{"compound": "ZnO (zinc oxide)", "system": "C(O), charge +1, spin 3/2, about C3v symmetry, nucleus: Zn with 4 O at 1.96 to 1.99 Å, 3.81 Å from the atom with the most spin, mean of 6 alike", "method": "HSE06", "remark": "this charge is never the stable one; the isotropic part lacks core polarization", "isotropic ⁶⁷Zn hyperfine coupling a [MHz]": -0.78, "axial ⁶⁷Zn hyperfine coupling b (A∥ = a + 2b) [MHz]": 0.06}
{"compound": "unsupported 10-cation-layer (011) slab cleaved from ferroelectric o-HfO2 (Pca21)", "system": "polar axis c, bare", "method": "r2SCAN+rVV10", "remark": "this method missed its lab check; it may have no barrier to the lower form; only metastable", "change from the bulk in the spacing between cation layers 1 and 2 (counted from the polarization's positive face) [%]": -25.0, "change from the bulk in the spacing between cation layers 2 and 3 (counted from the polarization's positive face) [%]": 15.4, "change from the bulk in the spacing between cation layers 3 and 4 (counted from the polarization's positive face) [%]": -5.1, "change from the bulk in the spacing between cation layers 4 and 5 (counted from the polarization's positive face) [%]": 4.5, "change from the bulk in the spacing between cation layers 5 and 6 (counted from the polarization's positive face) [%]": -2.3, "change from the bulk in the spacing between cation layers 6 and 7 (counted from the polarization's positive face) [%]": 4.7}
{"compound": "[Ga(H2O)6]3+ + C3H6NO2- = [Ga(C3H6NO2)(H2O)4]2+ + 2 H2O (aqueous)", "system": "ligand, in any protonation state: L-alaninate", "method": "ωB97M-V/SMD//B3LYP-D4 with no outer waters", "remark": "this method missed its lab check; the method's mean absolute error on like measurements is 8.1 log units", "log10 of the binding constant at 25 °C": 22.1, "standard Gibbs energy of reaction at 25 °C [kJ/mol]": -126.2}
{"compound": "aqueous cleavage of the Si-O bond of SiF3-OB(OH)3⁻ (a cluster model of borosilicate glass) by HF with H3O⁺", "system": "3 further explicit waters, etchant at 1 mol/L, its parts already together, associative path", "method": "LC-ωPBE-D3(BJ)/SMD//B3LYP-D4", "remark": "this method missed its lab check; the change with temperature is unreliable", "log10 of the Eyring rate per bond in s⁻¹ (80 °C, 1 mol/L of preassociated etchant)": 8.2}